## TaNiB$_2$ (space group I4$_1$/amd)
DFT (r2SCAN) results
remark: the magnetic order is undecided
magnetic moment per atom: 0.00 Bohr magnetons per atom

## La2ScGaO6 (space group P21/c)
DFT (r2SCAN) results
ρ: 6.44 g/cm^3
decomposition energy (negative if stable): 16 meV per atom

## Mg$_2$RhB$_6$ (space group Pbam)
DFT (r2SCAN) results
magnetic moment per atom: 0.00 Bohr magnetons per atom

## Ta$_4$C$_5$ (1 3 0) (space group I4/m), slab: large
DFT (r2SCAN) results
r²SCAN ΔE$_{ads}$(F): -1.04 eV

## MgPdTe$_2$ (space group P4/mmm)
r2SCAN+rVV10 results
ρ: 6.91 g/cm^3
decomposition energy (negative if stable): 105 meV per atom
cohesion energy: 3.41 eV/atom
N(E$_F$): 0.31 per eV per atom

## Ca$_6$Mg$_{16}$Zn$_7$ (space group Fm$\bar{3}$m)
DFT (r2SCAN) results
formation energy per atom: -0.16 eV/atom

## RbB$_5$C (space group P4/m)
r2SCAN+rVV10 results
shear modulus μ: 144 GPa
E-modulus: 329 GPa

## InAlO$_3$ (space group R3c)
DFT (r2SCAN) results
ρ: 6.20 g/cm^3
decomposition energy (negative if stable): 60 meV per atom
cohesion energy: 5.42 eV/atom

## Tl$_3$Sc$_5$O$_{12}$ (space group R$\bar{3}$), neutral vacant O site (VO)
DFT (r2SCAN) results
total magnetic moment change ΔM upon vacancy formation: 0.00 μB

## Ti$_2$TcFe (space group Fm$\bar{3}$m)
DFT (r2SCAN) results
bulk modulus B$_0$: 170 GPa

## La3Al5O12 (space group Ia-3d), O vacancy
r2SCAN, against HSE06's band edges results
oxygen-vacancy donor ionization energy (E$_C$ − E$_D$): 1.42 eV
depth of the deepest CTL from the closest band edge: 1.81 eV

## CaBi$_2$O$_6$ (space group P$\bar{3}$1m)
r2SCAN+rVV10 results
shear modulus μ: 45 GPa
E-modulus: 116 GPa

## RuPd$_7$ (space group P6$_3$/mmc)
DFT (r2SCAN) results
maximum local magnetic moment: 2.46 μB
saturation magnetization: 0.54 T
unsigned degree of spin polarisation at E$_F$: 74 %
E(lowest non-FM order) − E(FM): 14.4 meV per magnetic atom

## Bi$_2$Ni$_6$O$_9$ (space group P$\bar{3}$)
r2SCAN+U results
shear modulus μ: 26 GPa
E-modulus: 60 GPa

## SrLaCuTiO$_6$ (space group P2/c)
DFT (r2SCAN) results
formation energy per atom: -2.85 eV/atom

## PtTi$_{11}$O$_{24}$ (space group Cm)
DFT (r2SCAN) results
shear modulus μ: 65 GPa
E-modulus: 176 GPa